Relaxed structures from a DFT study of O2 adsorbed on InP(100)-(2×2), ending in P dimers with one H each

They can include metastable forms and reference structures, such as a clean host or a free molecule. Learned potentials proposed many of the starting structures, and made any amorphous part.

A slab (H8In32O2P40), relaxed in r2SCAN+rVV10 with the first 36 atoms held:
82
Lattice="11.7716 0 0 0 11.7716 0 0 0 31" pbc="T T F"
H 9.888 3.954 5
H 4.827 4.875 5
H 4.002 9.84 5
H 10.713 10.761 5
P 0.841 0.858 5.992
P 7.988 2.084 5.992
P 6.727 6.744 5.992
P 2.102 7.97 5.992
P 9.548 3.659 6.342
P 5.167 5.169 6.342
P 3.662 9.545 6.342
P 11.052 11.055 6.342
In 8.865 0.208 7.516
In 11.735 2.735 7.516
In 6.096 2.969 7.502
In 8.619 5.86 7.502
In 2.979 6.093 7.516
In 5.849 8.621 7.516
In 0.21 8.854 7.502
In 2.733 11.746 7.502
P 4.414 1.472 8.81
P 10.3 7.357 8.81
P 1.472 4.414 8.851
P 7.357 10.3 8.851
P 7.357 4.414 9.139
P 1.472 10.3 9.139
P 10.3 1.472 9.177
P 4.414 7.357 9.177
In 0 0 10.48
In 5.886 0 10.48
In 2.943 2.943 10.48
In 8.829 2.943 10.48
In 0 5.886 10.48
In 5.886 5.886 10.48
In 2.943 8.829 10.48
In 8.829 8.829 10.48
P 7.294 1.516 11.948
P 10.282 4.462 11.943
P 10.355 10.231 11.939
P 1.54 1.435 11.969
P 4.471 4.34 11.956
P 7.388 7.323 11.953
P 1.401 7.412 11.954
P 4.356 10.368 11.954
In 2.928 5.864 13.246
In 8.824 11.746 13.245
In 0.054 2.993 13.313
In 5.841 8.828 13.296
In 8.847 5.885 13.506
In 2.973 0.022 13.591
In 5.869 2.909 13.585
In 11.752 8.836 13.583
P 10.33 1.45 14.608
P 4.355 7.327 14.691
P 7.336 10.305 14.652
P 1.497 4.483 14.755
P 7.442 4.357 15.059
P 10.219 7.378 15.081
P 1.49 10.306 15.119
P 4.427 1.472 15.197
In 5.898 6.04 16.227
In 11.74 0.249 16.339
In 8.943 2.657 16.343
In 0.114 5.9 16.348
In 2.783 3.08 16.433
In 2.985 8.602 16.422
In 8.55 8.883 16.353
In 6.144 11.693 16.392
O 4.421 4.545 17.011
P 11.086 3.658 17.534
P 9.571 11.03 17.513
P 5.191 9.479 17.552
P 6.717 7.878 17.849
P 8.022 0.826 17.893
P 0.881 2.104 17.879
P 1.446 7.301 17.985
O 4.144 5.555 18.092
P 2.555 5.509 18.573
H 9.91 10.697 18.846
H 10.73 3.96 18.87
H 4.876 9.771 18.901
H 2.884 5.856 19.91

A slab (H8In32O2P40), relaxed in r2SCAN+rVV10 with the first 36 atoms held:
82
Lattice="11.7716 0 0 0 11.7716 0 0 0 31" pbc="T T F"
H 9.888 3.954 5
H 4.827 4.875 5
H 4.002 9.84 5
H 10.713 10.761 5
P 0.841 0.858 5.992
P 7.988 2.084 5.992
P 6.727 6.744 5.992
P 2.102 7.97 5.992
P 9.548 3.659 6.342
P 5.167 5.169 6.342
P 3.662 9.545 6.342
P 11.052 11.055 6.342
In 8.865 0.208 7.516
In 11.735 2.735 7.516
In 6.096 2.969 7.502
In 8.619 5.86 7.502
In 2.979 6.093 7.516
In 5.849 8.621 7.516
In 0.21 8.854 7.502
In 2.733 11.746 7.502
P 4.414 1.472 8.81
P 10.3 7.357 8.81
P 1.472 4.414 8.851
P 7.357 10.3 8.851
P 7.357 4.414 9.139
P 1.472 10.3 9.139
P 10.3 1.472 9.177
P 4.414 7.357 9.177
In 0 0 10.48
In 5.886 0 10.48
In 2.943 2.943 10.48
In 8.829 2.943 10.48
In 0 5.886 10.48
In 5.886 5.886 10.48
In 2.943 8.829 10.48
In 8.829 8.829 10.48
P 10.241 4.489 11.948
P 10.355 10.229 11.948
P 4.357 10.374 11.949
P 1.541 1.418 11.95
P 7.285 1.527 11.959
P 4.469 4.344 11.952
P 7.429 7.303 11.952
P 1.402 7.411 11.955
In 0.006 2.962 13.239
In 5.897 8.849 13.239
In 8.82 11.751 13.248
In 2.93 5.867 13.25
In 2.979 0.034 13.59
In 5.861 2.936 13.606
In 8.833 5.884 13.595
In 11.748 8.816 13.586
P 10.306 1.468 14.612
P 4.449 7.329 14.61
P 1.487 4.388 14.655
P 7.358 10.296 14.66
P 1.465 10.32 15.118
P 4.409 1.482 15.201
P 7.349 4.418 15.153
P 10.285 7.363 15.174
In 8.88 2.676 16.328
In 0.128 5.71 16.32
In 3.135 8.719 16.255
In 11.712 0.273 16.354
In 2.763 3.105 16.442
In 5.732 6.061 16.416
In 8.559 8.888 16.39
In 6.155 11.731 16.366
P 2.272 6.593 17.506
P 9.561 11.052 17.525
P 11.029 3.611 17.551
P 5.21 9.562 17.552
P 3.793 5.047 17.8
P 8.005 0.847 17.893
P 0.859 2.1 17.889
P 6.715 7.956 17.892
H 10.71 3.992 18.874
H 4.796 9.85 18.873
H 9.903 10.74 18.862
O 1.93 7.211 19.001
O 1.198 6.198 19.799
H 1.948 5.672 20.125
